Computed values

When Cd3Sn2Se2Te3 in C2/m, no. 12 (under biaxial strain of +1.5% in the (001) plane) is calculated with HSE06 hybrid DFT, the D(E) averaged from about 0.2 eV below to about 0.2 eV above EF is 0.032 states/eV per atom, the strain energy is 2.735 meV per atom and the average in-plane stress (σxx + σyy)/2 (tensile > 0) is 1.008 GPa. When LaY3Hf4O14 in R-3m, no. 166 (under biaxial strain of -0.5% in the (0001) plane) is calculated with LAK, the calculated minimum direct energy gap is 4.414 eV. We ran HSE06 hybrid DFT on PbZrSn2O7 in P21/m, no. 11 and found that its calculated minimum direct energy gap is 3.951 eV. We ran DFT-LDA on V3Al in Cmcm, no. 63 and found that its D(E) averaged from about 0.2 eV below to about 0.2 eV above EF is 0.777 states/eV per atom. We ran WC on ZnCd5Se3Te3 in Pm, no. 6 and found that its volume per atom is 29.7 A^3/atom. When Zr3S2Se2Te2 in P3m1, no. 156 is calculated with rev-vdW-DF2, the D(E) averaged from about 0.2 eV below to about 0.2 eV above EF is 0.256 states/eV per atom. When YLuTa2O8 in I-4, no. 82 is calculated with r2SCAN meta-GGA, the formation energy from the elements is -3.56 eV/atom. We ran HSE06 hybrid DFT on Hf3Ga3Al2 in Pmmm, no. 47 (constrained to the Ti3Ga3Al2 lattice) and found that its calculated band gap is 0.00 eV.